With HSE06, we obtain for InScPbCl6 [#149] a theoretical direct band gap of 3.89 eV, a theoretical band-gap energy (incl. SOC) of 3.50 eV and a theoretical SOC-corrected minimum direct gap of 3.63 eV. With HSE06, we obtain for MnFe3Cr2P6O24 [#1] a theoretical direct band gap of 2.99 eV. With HSE06, we obtain for NH4PbCl3 [#146] a theoretical direct band gap of 3.75 eV, a theoretical band-gap energy (incl. SOC) of 2.44 eV and a theoretical SOC-corrected minimum direct gap of 2.60 eV. Calculations on Cs2CdO2 [C2/m] with HSE06 yield a theoretical direct band gap of 2.84 eV and a theoretical band-gap energy (incl. SOC) of 2.73 eV. Calculations on BiTa7O19 [P6322] with HSE06 yield a theoretical direct band gap of 4.41 eV, a theoretical band-gap energy (incl. SOC) of 4.01 eV and a theoretical SOC-corrected minimum direct gap of 4.01 eV. Calculations on MoSnO4 [#109] with HSE06 yield a theoretical direct band gap of 1.03 eV. Calculations on ScSO5H [#15] with HSE06 yield a theoretical direct band gap of 6.81 eV and a theoretical band-gap energy (incl. SOC) of 6.67 eV. Calculations on sodium tetrafluoridobromate(III) [#140] with HSE06 yield a theoretical direct band gap of 4.85 eV and a theoretical band-gap energy (incl. SOC) of 4.81 eV. With HSE06, we obtain for Y2MnCrO6 [P21/c] a theoretical direct band gap of 2.73 eV. With HSE06, we obtain for cobalt(II) pyrovanadate [#14] a theoretical direct band gap of 3.44 eV. Calculations on AuOF [#148] with HSE06 yield a theoretical direct band gap of 3.34 eV, a theoretical band-gap energy (incl. SOC) of 3.24 eV and a theoretical SOC-corrected minimum direct gap of 3.32 eV. With HSE06, we obtain for CsNpSe2 [P63/mmc] a theoretical direct band gap of 1.57 eV.